Computed values

SrHfGeO5 (C2/c), holes / r2SCAN + SOC / S at carrier concentration 1e+18 cm⁻³ and T = 900 K 772 μV K⁻¹ / S at carrier concentration 1e+19 cm⁻³ and T = 900 K 574 μV K⁻¹ / S at carrier concentration 1e+20 cm⁻³ and T = 900 K 375 μV K⁻¹ / S at carrier concentration 1e+21 cm⁻³ and T = 900 K 177 μV K⁻¹
high-pressure clinoenstatite (MgSiO3) (C2/c), holes / HSE06 + SOC / S at carrier concentration 1e+18 cm⁻³ and T = 900 K 807 μV K⁻¹ / S at carrier concentration 1e+19 cm⁻³ and T = 900 K 609 μV K⁻¹ / S at carrier concentration 1e+20 cm⁻³ and T = 900 K 410 μV K⁻¹ / S at carrier concentration 1e+21 cm⁻³ and T = 900 K 211 μV K⁻¹
La3AgSnS7 (P63), electrons as charge carriers / r2SCAN + SOC / S at carrier concentration 1e+18 cm⁻³ and T = 900 K -748 μV K⁻¹ / S at carrier concentration 1e+19 cm⁻³ and T = 900 K -549 μV K⁻¹ / S at carrier concentration 1e+20 cm⁻³ and T = 900 K -351 μV K⁻¹ / S at carrier concentration 1e+21 cm⁻³ and T = 900 K -152 μV K⁻¹
PbPdF4 (I4/mcm), electrons as charge carriers / HSE06 + SOC / S at carrier concentration 1e+18 cm⁻³ and T = 900 K -664 μV K⁻¹ / S at carrier concentration 1e+19 cm⁻³ and T = 900 K -466 μV K⁻¹ / S at carrier concentration 1e+20 cm⁻³ and T = 900 K -275 μV K⁻¹ / S at carrier concentration 1e+21 cm⁻³ and T = 900 K -122 μV K⁻¹
YAg2ScO4 (P-3m1), holes / r2SCAN + SOC / S at carrier concentration 1e+18 cm⁻³ and T = 900 K 862 μV K⁻¹ / S at carrier concentration 1e+19 cm⁻³ and T = 900 K 664 μV K⁻¹ / S at carrier concentration 1e+20 cm⁻³ and T = 900 K 465 μV K⁻¹ / S at carrier concentration 1e+21 cm⁻³ and T = 900 K 267 μV K⁻¹
cubic perovskite NdAlO3 (Pm-3m), electrons / r2SCAN + SOC / S at carrier concentration 1e+18 cm⁻³ and T = 900 K -586 μV K⁻¹ / S at carrier concentration 1e+19 cm⁻³ and T = 900 K -389 μV K⁻¹ / S at carrier concentration 1e+20 cm⁻³ and T = 900 K -200 μV K⁻¹ / S at carrier concentration 1e+21 cm⁻³ and T = 900 K -64 μV K⁻¹
Y3In3TiS8 (R-3m), holes / r2SCAN + SOC (remark: The undoped crystal's own electrons and holes change the coefficient by 10 μV/K or more up to 10¹⁹ per cm³ at 300 K, up to 10¹⁹ at 600 K and up to 10²⁰ at 900 K, and the second set's often at heavier doping and lower temperature too. Those values hang on the gap, and on giving electrons and holes the same relaxation time. r2SCAN usually makes a gap too narrow. HSE06 gives these bands a gap of 0.30 eV) / S at carrier concentration 1e+18 cm⁻³ and T = 900 K 72 μV K⁻¹ / S at carrier concentration 1e+19 cm⁻³ and T = 900 K 78 μV K⁻¹ / S at carrier concentration 1e+20 cm⁻³ and T = 900 K 102 μV K⁻¹
SnF4 (I4/mmm), holes / r2SCAN + SOC / S at carrier concentration 1e+18 cm⁻³ and T = 900 K 927 μV K⁻¹ / S at carrier concentration 1e+19 cm⁻³ and T = 900 K 729 μV K⁻¹ / S at carrier concentration 1e+20 cm⁻³ and T = 900 K 530 μV K⁻¹ / S at carrier concentration 1e+21 cm⁻³ and T = 900 K 334 μV K⁻¹
wollastonite-type CaGeO3, electrons as charge carriers / HSE06 + SOC / S at carrier concentration 1e+18 cm⁻³ and T = 900 K -536 μV K⁻¹ / S at carrier concentration 1e+19 cm⁻³ and T = 900 K -340 μV K⁻¹ / S at carrier concentration 1e+20 cm⁻³ and T = 900 K -158 μV K⁻¹
δ1-LiZnPO4, holes / r2SCAN + SOC / S at carrier concentration 1e+18 cm⁻³ and T = 900 K 835 μV K⁻¹ / S at carrier concentration 1e+19 cm⁻³ and T = 900 K 637 μV K⁻¹ / S at carrier concentration 1e+20 cm⁻³ and T = 900 K 439 μV K⁻¹ / S at carrier concentration 1e+21 cm⁻³ and T = 900 K 240 μV K⁻¹
CdZn2S3 (Cc), electrons / r2SCAN + SOC / S at carrier concentration 1e+18 cm⁻³ and T = 900 K -424 μV K⁻¹ / S at carrier concentration 1e+19 cm⁻³ and T = 900 K -233 μV K⁻¹ / S at carrier concentration 1e+20 cm⁻³ and T = 900 K -85 μV K⁻¹
hexagonal RbZnF3, holes / HSE06 + SOC (remark: The holes are so heavy that they may hop rather than move in bands, which the calculation assumes) / S at carrier concentration 1e+18 cm⁻³ and T = 900 K 854 μV K⁻¹ / S at carrier concentration 1e+19 cm⁻³ and T = 900 K 656 μV K⁻¹ / S at carrier concentration 1e+20 cm⁻³ and T = 900 K 457 μV K⁻¹ / S at carrier concentration 1e+21 cm⁻³ and T = 900 K 256 μV K⁻¹